Simulation summary

At the r²SCAN on rescaled PBEsol geometries level, Ni in Fm-3m (remark: not checked against measurements) shows an area-normalised bulk conductance in the ballistic limit ([100] direction, 300 K) of 1.68 ×10¹⁵ S/m².
According to PBEsol + non-self-consistent spin-orbit coupling on rescaled r²SCAN geometries, Pt2Si in I4/mmm (remark: not checked against measurements) has an area-normalised bulk conductance in the ballistic limit ([1-1-1] direction, 300 K) of 0.757 ×10¹⁵ S/m².
According to PBEsol + non-self-consistent spin-orbit coupling on rescaled r²SCAN geometries, PdSi in Pnma (remark: not checked against measurements) has an area-normalised bulk conductance in the ballistic limit ([010] direction, 300 K) of 0.492 ×10¹⁵ S/m².
At the PBEsol on rescaled r²SCAN geometries level, HfAl3 in I4/mmm (tetragonal D0_22-ordered, space group I4/mmm (No. 139)) (remark: not checked against measurements) shows an area-normalised bulk conductance in the ballistic limit ([1-1-1] direction, 300 K) of 0.485 ×10¹⁵ S/m².
At the r²SCAN level, W2N in I41/amd (remark: not checked against measurements) shows an area-normalised bulk conductance in the ballistic limit ([100] direction, 300 K) of 0.879 ×10¹⁵ S/m².
According to r²SCAN, OsSi in Pm-3m (remark: not checked against measurements) has an area-normalised bulk conductance in the ballistic limit ([010] direction, 300 K) of 0.434 ×10¹⁵ S/m².
According to PBEsol + non-self-consistent spin-orbit coupling on rescaled r²SCAN geometries, TaC in Fm-3m (remark: not checked against measurements) has an area-normalised bulk conductance in the ballistic limit ([1-21] direction, 300 K) of 1.11 ×10¹⁵ S/m².
According to r²SCAN, Re in P63/mmc (remark: not checked against measurements) has an area-normalised bulk conductance in the ballistic limit ([1-210] direction, 300 K) of 1.11 ×10¹⁵ S/m².